Computed values

With DFT-HSE06, we obtain for dolomite CaMg(CO3)2 (R-3) a calculated least direct gap of 7.68 eV.
Calculations on Mg9V16O25 (C2/m) with r2SCAN+U yield a calculated least direct gap of 2.30 eV.